Computed values

- Ca2HfTiO6 (space group P4/mcc, No. 124): rSCAN (remark: doubtful: it includes the strain energy of another functional's geometry) relative energy vs. I4/m ordering 10.25 meV atom⁻¹